Q: What does HSE06 give for an In vacancy near the interface of HfO2 on In-terminated InAs(001) (1.0 Å into the InAs from interface 2, the lower cation-terminated (001) face of InAs against HfO2, at a site bonded to 2 As + 2 O) (remark: one site in one model; one charge is only metastable; the defect moves or rebonds away from this site; includes a wider rearrangement of the stack; this method missed its lab check)?
A: The E_t − E_v (-1/-3), a-HfO2 is 3.32 eV and the trap depth below the conduction band of amorphous HfO2, -1/-3 transition is 2.23 eV.